Calculated properties

Formula; Space group; Case; Functional; Remark; Result
La8P3Se5; R-3m; neutral missing selenium atom (v_{Se}) (site 3 of 3), 32-atom cell; r2SCAN+rVV10; -; density of states within about 0.4 eV of the Fermi level 0.488 states/eV per atom
Mg4IrCu; P4/mmm; neutral C interstitial, 24-atom cell; DFT-HSE06; -; density of states within about 0.4 eV of the Fermi level 0.224 states/eV per atom
PdF5; C2/c; neutral fluorine interstitial (F_{i}), 36-atom cell; HSE06+D3(BJ); -; density of states within about 0.4 eV of the Fermi level 0.358 states/eV per atom
face-centered cubic Pd; -; substitutional yttrium dopant (Y_{Pd}), 1 in 27; DFT-PBEsol; -; density of states within about 0.4 eV of the Fermi level 1.504 states/eV per atom
Ti4SrO8; R-3m; yttrium on the strontium site (Y_{Sr}), 1 in 4; DFT-r2SCAN; -; density of states within about 0.4 eV of the Fermi level 0.536 states/eV per atom
Al3Rh2Hf3; P-62m; neutral hydrogen in an interstitial position (H_{i}), 24-atom cell; DFT-HSE06; -; density of states within about 0.4 eV of the Fermi level 0.324 states/eV per atom
ZrLaBa2O6; C2/m; neutral missing oxygen atom (v_{O}) (4-fold site), 30-atom cell; DFT-PBEsol; -; density of states within about 0.4 eV of the Fermi level 0.704 states/eV per atom
Nb3HfCa4N8; R-3m; oxygen on the nitrogen site (O_{N}) (next to 3 Ca and 3 Nb), 12.5% O; DFT-HSE06; -; density of states within about 0.4 eV of the Fermi level 0.265 states/eV per atom
Ir3La7; P63mc; neutral missing lanthanum atom (v_{La}) (site 1 of 3), 40-atom cell; DFT-PBEsol; -; density of states within about 0.4 eV of the Fermi level 1.048 states/eV per atom
Al5InN5As; P3m1; carbon on the nitrogen site (C_{N}) (site 1 of 5), 1 in 15; r2SCAN+SOC; -; density of states within about 0.4 eV of the Fermi level 0.059 states/eV per atom
Hf2CoNi2Si4; P3m1; neutral Si interstitial, 36-atom cell; DFT-r2SCAN; -; density of states within about 0.4 eV of the Fermi level 0.411 states/eV per atom
Al3Ga3N5As; P3m1; neutral missing gallium atom (v_{Ga}) (site 2 of 3), 48-atom cell; DFT-PBEsol; -; density of states within about 0.4 eV of the Fermi level 0.075 states/eV per atom
Al2CuPd; P4/mmm; neutral missing palladium atom (v_{Pd}), 32-atom cell; TM; -; density of states within about 0.4 eV of the Fermi level 0.222 states/eV per atom
MoW3NbC5; P3m1; neutral missing carbon atom (v_{C}) (site 2 of 5), 40-atom cell; HSE12s; -; density of states within about 0.4 eV of the Fermi level 0.209 states/eV per atom
Al4YSr; F-43m; neutral strontium interstitial (Sr_{i}), 24-atom cell; DFT-r2SCAN; -; density of states within about 0.4 eV of the Fermi level 0.412 states/eV per atom
Sr2AgGa; P21/m; neutral Sr vacancy (next to 4 Ag and 3 Ga), 32-atom cell; r2SCAN+SOC; -; density of states within about 0.4 eV of the Fermi level 0.683 states/eV per atom
CrTa2; I4/mmm; -; DFT-r2SCAN; -; density of states within about 0.4 eV of the Fermi level 1.065 states/eV per atom
Al2VTi4C3; R3m; neutral missing carbon atom (Va_{C}) (site 2 of 3), 40-atom cell; DFT-HSE06; -; density of states within about 0.4 eV of the Fermi level 0.320 states/eV per atom
BiPu4Sb3; Pm-3m; -; PBEsol+SOC; -; "density of states within about 0.4 eV of the Fermi level 2.720 states/eV per atom; largest spin moment on one atom 4.653 μB; largest orbital moment on one atom, in size 3.009 μB; energy of mixing from PuBi and PuSb in the Fm-3m structure 5.011 meV/atom"
AlIrRuMo5; Pmm2; neutral ruthenium-on-iridium antisite (Ru_{Ir}), 32-atom cell; SCAN+rVV10; -; density of states within about 0.4 eV of the Fermi level 0.598 states/eV per atom
Ga2Au5Ge2; C2/m; zinc on the gallium site (Zn_{Ga}), 1 in 6; DFT-PBEsol; -; density of states within about 0.4 eV of the Fermi level 0.355 states/eV per atom
W3NbSe6Te2; P3m1; neutral tungsten-on-tellurium antisite (W_{Te}) (site 2 of 2), 36-atom cell; r2SCAN+rVV10; -; density of states within about 0.4 eV of the Fermi level 0.298 states/eV per atom
Co3IrNb2; P63/mmc; neutral missing cobalt atom (v_{Co}), 36-atom cell; DFT-PBEsol; -; "density of states within about 0.4 eV of the Fermi level 1.306 states/eV per atom; spin polarisation near the Fermi level -1.06 %; net spin moment of the cell 1.539 μB; largest spin moment on one atom 0.489 μB"
RuZr6Te2; P31m; phosphorus on the tellurium site (P_{Te}), 1 in 6; DFT-r2SCAN; -; density of states within about 0.4 eV of the Fermi level 0.730 states/eV per atom
MgRh3B; Amm2; -; DFT-HSE06; -; density of states within about 0.4 eV of the Fermi level 0.516 states/eV per atom
Sc4RhPd2In; R-3m; neutral In-on-Pd antisite, 32-atom cell; optB88-vdW; -; density of states within about 0.4 eV of the Fermi level 0.692 states/eV per atom
Pd2Ca6Ge; P31m; neutral carbon in an interstitial position (C_{i}), 27-atom cell; DFT-HSE06; -; density of states within about 0.4 eV of the Fermi level 0.394 states/eV per atom
CuPt3Y2Ge4; P-4m2; neutral missing germanium atom (v_{Ge}) (site 1 of 3), 30-atom cell; DFT-r2SCAN; -; density of states within about 0.4 eV of the Fermi level 0.414 states/eV per atom
CuCa2SrBa; P2/m; lanthanum on the barium site (La_{Ba}), 1 in 6; DFT-PBEsol; -; density of states within about 0.4 eV of the Fermi level 1.097 states/eV per atom
ordered HfS1.25Te0.75; Pm; -; rVV10; -; density of states within about 0.4 eV of the Fermi level 0.152 states/eV per atom
Zr3SSe4Te; P3m1; phosphorus on the sulfur site (P_{S}), 1 in 4; r2SCAN+D3(BJ); doubtful: the average over energy may be far from the value at the Fermi level itself, and can even change the other way; density of states within about 0.4 eV of the Fermi level 0.115 states/eV per atom
Pt2Pd; I4/mmm; neutral Pd vacancy, 27-atom cell; optB88-vdW; -; density of states within about 0.4 eV of the Fermi level 1.507 states/eV per atom